Calculations on a free-standing HfO2 slab (parent phase: polar orthorhombic Pca21, orientation: (010), cation layers: 6) (polar axis c, 2×1 cell, bare, doped with 1 Si for Hf per 53 Å² cell, dopants in the second cation layer at the face with the higher vacuum level before doping) with one-shot HSE06 on r2SCAN+rVV10 orbitals and geometries (remark: not checked against measurements) yield a Si dopant formation energy with α-cristobalite as the source and m-HfO2 as the sink of 0.858 eV per Si.
Calculations on a free-standing (101)-oriented anatase TiO2 film (I41/amd, 6 cation layers thick) (dopants in the second cation layer: 1 Si for Ti in a bare 2×1 cell of 39 Å²) with one-shot HSE06 on r2SCAN+rVV10 orbitals and geometries (remark: not checked against measurements) yield a solution energy (taking up α-cristobalite and giving off rutile TiO2) of 1.136 eV per Si.
With LDA on r2SCAN+rVV10 geometries, we obtain for a free-standing (001) film of 6 cation layers cut from monoclinic (P21/c) ZrO2 (2×1 cell, bare, doped with 1 Si for Zr per 54 Å² cell, dopants in the outermost cation layer) (remark: not checked against measurements) a Si dopant formation energy with α-cristobalite as the source and m-ZrO2 as the sink of -0.860 eV per Si and a change in vacuum-level offset upon doping (face nearer the dopants minus far face) of -0.22 eV.